Computed values

crystal & space group & functional & remark & result \\
\hline
Ag4NiIn3 & P2/m & WC & - & density of states within about 0.2 eV of the Fermi energy 0.332 states/eV per atom \\
MnCu₄Te₃Se & Cm, #8 & DFT-r2SCAN & doubtful: it includes the strain energy of another functional's geometry & ΔHf -0.22 eV per atom \\
Zn₅HgSe₂Te₄ & P3m1, #156 & MVS & - & electron band mass 0.20 m₀ \\
HP2-SiS₂ & - & TPSS & - & electron band mass 0.98 m₀ \\
GaInP₂ & Pmm2, #25 & PBEsol+D3 & - & ΔHf 0.07 eV per atom \\
CoTiGe & Pnma, #62 & AM05 & doubtful: it includes the strain energy of another functional's geometry & ΔHf -0.69 eV per atom \\
Pd₆TaMg & P4/mmm, #123 & BLYP & - & density of states within about 0.2 eV of the Fermi energy 0.442 states/eV per atom \\
RhLa₃Se₂ & I4/mmm, #139 & DFT-r2SCAN & - & lattice parameter a 4.354 angstrom; c-axis lattice parameter 17.90 angstrom; density ρ 6.631 g/cm3; mean nearest-neighbor separation 2.900 angstrom \\
Pt₅CoSi₃ & I4̄m2, #119 & HSE12s & - & volume per atom 14.6 Å^3/atom \\
Al₆Ag₂NiMo & Amm2, #38 & EAM (force field) & doubtful: it relaxed to a cell whose proportions differ from the given one's by over 8% & volume per atom 16.8 Å^3/atom \\
K₃BSb₂ & C2/c, #15 & DFT-r2SCAN & - & ΔHf -0.31 eV per atom \\
Ta₅Sb & P2/m, #10 & DFT-r2SCAN & - & density of states within about 0.2 eV of the Fermi energy 0.617 states/eV per atom \\